Calculated properties

formula; symmetry; case; method; remark; magnetic moment [μB/atom]
FeAuZn; P4/nmm; (001) surface, 9.5 Å film; r2SCAN; -; 0.91
intermetallic Fe2Co3; -; (0001) surface slab, about 8 Å thick ({111} on the underlying cubic axes), with Pd for the outermost Co; HSE06; -; 2.09
KMoPO5Cl; P4/nmm; -; rMS-RPBEl; -; 0.11
orthorhombic intermetallic FeCo5Al6; Cmmm; (010) face, 6.0 Å film; r2SCAN; -; 0.48
orthorhombic FeSb2 (iron antimonide); Pnnm; (010) face, 9.6 Å film; PBEsol; -; 0.44
monoclinic Sr3IrO6 (strontium iridium oxide); C2/m; -; r2SCAN; -; 0.30
intermetallic Rh6CoPt2; -; (100) surface slab, about 11 Å thick (on the ordered crystal's own axes), with Ir for the outermost Rh; HSE06; doubtful: the cells may be in different spin or electronic states, so their differences needn't come from the stated change; 1.14
tetragonal intermetallic Ir4Co; I4/m; (110) face, 12.6 Å film; r2SCAN; -; 0.46
tetragonal intermetallic HfTiNbMn3; I4/mmm; -; r2SCAN; doubtful; 0.33
orthorhombic VWMoGe6 (vanadium tungsten molybdenum germanide); Fmm2; (100) face, 9.3 Å film; MS0; -; 0.26
tetragonal intermetallic FeCu8; I4/mmm; -; HSE06; not the ground state; 0.37
CrTiSiN; R3m; (11-20) surface, 7.2 Å film; HSE06; -; 0.67
orthorhombic intermetallic Hf6Fe5Co; Immm; (001) face, 6.6 Å film; PBEsol; doubtful; 0.23
ilmenite-type NaMnCl3; -; (0001) face, 12.3 Å film; LDA; -; 1.00
Sr2Ru3O8; C2/m; (110) surface, 5.4 Å film; PBEsol+SOC; -; 0.14
TbRh2B2C; I4/mmm; (100) surface, 7.5 Å film; PBEsol; -; 1.02